Calculated properties

Within HSE06, a missing oxygen atom in NO<sub>6</sub>Ta<sub>3</sub> in No. 8 (2a site at (0.97, 0, 0.57)) (remark: further charges may be stable; By its imaginary polar vibration the perfect crystal would distort at 0 K, and these numbers are for the undistorted form) is found to have a (2+/+) double donor level above the valence band of 3.31 eV, a (2+/+) double donor level below the conduction band of 0.01 eV, a (+/0) donor level above the valence band of 3.33 eV and a (+/0) donor level below the conduction band of 0.00 eV.
A missing titanium atom in half-Heusler CoSbTi was studied in r2SCAN with HSE06 band edges, where its (-/3-) transition level above the valence band equals 0.95 eV, its (-/3-) transition level below the conduction band equals 0.46 eV, its (3-/4-) transition level above the valence band equals 1.03 eV and its (3-/4-) transition level below the conduction band equals 0.38 eV.
Within r2SCAN with HSE06 band edges, a missing phosphorus atom in Al<sub>2</sub>Ga<sub>3</sub>P<sub>3</sub>S<sub>3</sub> in No. 25 (1c (0.5, 0, 0.74)) (remark: further charges may be stable) is found to have a (-/3-) transition level above the valence band of 2.28 eV and a (-/3-) transition level below the conduction band of 0.39 eV.
Within r2SCAN with HSE06 band edges, fluorine incorporated on the oxygen sublattice in geikielite (MgO<sub>3</sub>Ti) in No. 148 (remark: further charges may be stable) is found to have a (+/0) donor level above the valence band of 4.02 eV and a (+/0) donor level below the conduction band of 1.29 eV.
A missing nitrogen atom in Al<sub>3</sub>N<sub>4</sub>Y in No. 8 (2a site at (0.57, 0, 0.27)) was studied in HSE06 (remark: further charges may be stable), where its (3+/2+) triple donor level above the valence band equals 0.53 eV, its (3+/2+) triple donor level below the conduction band equals 3.21 eV, its (2+/+) double donor level above the valence band equals 1.43 eV, its (2+/+) double donor level below the conduction band equals 2.31 eV, its (+/0) donor level above the valence band equals 2.59 eV and its (+/0) donor level below the conduction band equals 1.14 eV.
Within r2SCAN+rVV10 with HSE06 band edges, lithium incorporated on the strontium sublattice in As<sub>2</sub>Mg<sub>2</sub>Sr in No. 164 is found to have a (0/-) acceptor level above the valence band of 0.05 eV and a (0/-) acceptor level below the conduction band of 1.90 eV.
Lanthanum incorporated on the barium sublattice in AsBBa<sub>3</sub>O<sub>3</sub> in No. 194 (2b site (0, 0, 0.25)) was studied in r2SCAN with HSE06 band edges, where its (+/0) donor level above the valence band equals 2.23 eV and its (+/0) donor level below the conduction band equals 0.06 eV.
Within r2SCAN with HSE06 band edges, P vacancy in Ag2P3 in C2/m (site 8j at 0.17 0.38 0.68) is found to have a (+/-) transition level above the valence band of 0.68 eV and a (+/-) transition level below the conduction band of 0.34 eV.
A missing magnesium atom in ordered Mg<sub>0.4</sub>Cd<sub>0.6</sub>Se in No. 119 was studied in HSE06 (remark: further charges may be stable), where its (2+/0) transition level above the valence band equals 0.72 eV, its (2+/0) transition level below the conduction band equals 1.53 eV, its (0/2-) transition level above the valence band equals 0.99 eV and its (0/2-) transition level below the conduction band equals 1.26 eV.
Within HSE06, yttrium incorporated on the strontium sublattice in α-O<sub>8</sub>P<sub>2</sub>Sr<sub>3</sub> (3a site at (0, 0, 0)) is found to have a (+/-) transition level above the valence band of 6.16 eV, a (+/-) transition level below the conduction band of 1.27 eV, a (-/3-) transition level above the valence band of 6.58 eV and a (-/3-) transition level below the conduction band of 0.86 eV.
A missing strontium atom in ordered Sr<sub>0.5</sub>Ca<sub>0.5</sub>CO<sub>3</sub> in No. 26 was studied in HSE06 (remark: further charges may be stable), where its (0/2-) transition level above the valence band equals 1.35 eV and its (0/2-) transition level below the conduction band equals 5.44 eV.
An interstitial hydrogen atom in ordered Cd<sub>0.5</sub>Zn<sub>0.5</sub>Se in No. 160 was studied in DD-RSH-CAM, where its (+/-) transition level above the valence band equals 1.79 eV and its (+/-) transition level below the conduction band equals 0.47 eV.
Within HSE06, an interstitial hydrogen atom in Cd<sub>2</sub>HgSeTe<sub>2</sub> in No. 36 is found to have a (+/0) donor level above the valence band of 1.01 eV and a (+/0) donor level below the conduction band of 0.00 eV.
A nitrogen antisite on the oxygen site in Zn(NH<sub>3</sub>)CO<sub>3</sub> in No. 33 (4a site at (0.01, 0.11, 0.72)) was studied in HSE06, where its (0/-) acceptor level above the valence band equals 2.89 eV and its (0/-) acceptor level below the conduction band equals 2.91 eV.
C on Bi's site in Mg3BiN in Pm-3m was studied in r2SCAN with HSE06 band edges, where its (+/0) donor level above the valence band equals 0.10 eV, its (+/0) donor level below the conduction band equals 1.16 eV, its (0/-) acceptor level above the valence band equals 0.45 eV and its (0/-) acceptor level below the conduction band equals 0.81 eV.
Within r2SCAN with HSE06 band edges, a sulfur antisite on the zinc site in ordered Cd<sub>0.5</sub>Zn<sub>0.5</sub>S in No. 115 is found to have a (2+/+) double donor level above the valence band of 0.09 eV, a (2+/+) double donor level below the conduction band of 2.45 eV, a (+/0) donor level above the valence band of 0.69 eV, a (+/0) donor level below the conduction band of 1.85 eV, a (0/-) acceptor level above the valence band of 1.77 eV and a (0/-) acceptor level below the conduction band of 0.77 eV.